Simulation summary

At the HSE06 hybrid DFT level, AuAgCuIn3 (space group C2/m, monoclinic) (remark: doubtful: it includes the strain energy of another functional's geometry) shows a formation energy of -0.04 eV per atom.
At the r2SCAN meta-GGA level, Sr2SnO4 (space group P42/ncm, tetragonal) shows a formation energy of -2.65 eV per atom.
At the GGA-PBEsol level, ordered Zr0.5Ti0.5Pd (space group P4/mmm, tetragonal) shows a formation energy of -0.59 eV per atom.
At the WC level, Rb3K2CuAsP (space group R3m, rhombohedral) shows a formation energy of -0.28 eV per atom.
According to GGA-PBEsol, Mg2Ta2O7 (space group P-1, triclinic) has a formation energy of -2.91 eV per atom.
At the GGA-PBEsol level, ordered In0.25Ga0.375Al0.375As (space group R3m, rhombohedral) shows a formation energy of -0.31 eV per atom.
According to rev-vdW-DF2, ScHfZrAl3 (space group Imm2, orthorhombic) (remark: doubtful: it includes the strain energy of another functional's geometry) has a formation energy of -0.45 eV per atom.
At the GGA-PBEsol level, CsKMoOF5 (space group Imm2, orthorhombic) shows a formation energy of -2.66 eV per atom.
At the SevenNet-0 (machine-learned potential) level, Os4SiGe3 (space group R3) shows a formation energy of -0.12 eV per atom.
At the HSE06 hybrid DFT level, Mg2Rh2Al (space group P4/mbm) (remark: doubtful: it includes the strain energy of another functional's geometry) shows a formation energy of -0.78 eV per atom.
At the GGA-PBEsol level, Sc2TiB6 (space group P6/mmm, hexagonal) shows a formation energy of -0.96 eV per atom.
At the PET-OMat-S (machine-learned potential) level, ordered BaNiSi0.25Ge1.75 (space group Cm, monoclinic) shows a formation energy of -0.42 eV per atom.
At the r2SCAN+SOC level, BaMgAg (space group I4/mmm, tetragonal) shows a formation energy of -0.18 eV per atom.
At the SCAN level, CaBi2O4 (space group C2/m, monoclinic) (remark: doubtful: it includes the strain energy of another functional's geometry) shows a formation energy of -1.82 eV per atom.
At the PET-MAD-S 1.6 (machine-learned potential) level, Ta3C2N (space group Ama2) shows a formation energy of -0.66 eV per atom.
At the SevenNet-l3i5 (machine-learned potential) level, Pd4Cu3Sn2 (space group C2/m, monoclinic) shows a formation energy of -0.35 eV per atom.
At the MACE-MPA-0 (machine-learned potential) level, TiMnRhCo (space group F-43m) shows a formation energy of -0.41 eV per atom.
According to r2SCAN meta-GGA, MnFePd2Ni4 (space group Pm) (remark: doubtful: it includes the strain energy of another functional's geometry) has a formation energy of -0.17 eV per atom.
According to SevenNet-l3i5+D3(BJ) (machine-learned potential), MgCd2Cl6 (space group C2/m) has a formation energy of -1.46 eV per atom.
At the SOGGA11 level, Mg2ZnV2O8 (space group C2/m, monoclinic) shows a formation energy of -2.00 eV per atom.
At the GGA-PBEsol level, LiCuAl2Se4 (space group I-42m, tetragonal) shows a formation energy of -0.81 eV per atom.
At the BEEF-vdW level, Ba2HfSe4 (space group I4/mmm, tetragonal) (remark: doubtful: it includes the strain energy of another functional's geometry) shows a formation energy of -1.78 eV per atom.
According to SOGGA, RuCoNi (space group C2/m, monoclinic) (remark: doubtful: it includes the strain energy of another functional's geometry) has a formation energy of 0.17 eV per atom.
According to AM05, ordered Cs0.5Rb0.5KPtTe2 (space group C2, monoclinic) has a formation energy of -0.79 eV per atom.
According to r2SCAN+rVV10, In3AlGa2P6 (space group Cm, monoclinic) has a formation energy of -0.45 eV per atom.
According to TM, Y8O5N (space group C222, orthorhombic) (remark: doubtful: it includes the strain energy of another functional's geometry) has a formation energy of -2.38 eV per atom.
According to rev-vdW-DF2, ordered BiAsSe2Te0.25S0.75 (space group Pm, monoclinic) has a formation energy of -0.23 eV per atom.
According to SevenNet-0 (machine-learned potential), Nb3Mo3Pt2 (space group R32, rhombohedral) has a formation energy of -0.38 eV per atom.
At the DFT-LDA level, Cu3BiSe4 (space group Pmn21) (remark: doubtful: it includes the strain energy of another functional's geometry) shows a formation energy of -0.12 eV per atom.
According to HSE06 hybrid DFT, Ba2Zn7Al (space group P-4m2, tetragonal) has a formation energy of -0.17 eV per atom.
At the PBEsol+D3(BJ) level, ordered AgZn2Al0.5Ga0.5O4 (space group Amm2, orthorhombic) (remark: doubtful: it includes the strain energy of another functional's geometry) shows a formation energy of -1.41 eV per atom.
According to r2SCAN meta-GGA, Ti3MoN2 (space group C2/m) has a formation energy of -1.16 eV per atom.